Calculated properties

Within PBE, La1 Si2 Ti1 (Pmn2_1) (-0.5% equibiaxial strain in (001)) is found to have a volume of 19.7 Å³ per atom. Measurements on SiC (P63mc) find a formation enthalpy of -65.2 kJ/mol (6H, 298 K). 6H-SiC (initially P63mc, polymorph 1) was studied in PET-OMat-S (machine-learned potential), where its formation energy equals -0.26 eV per atom.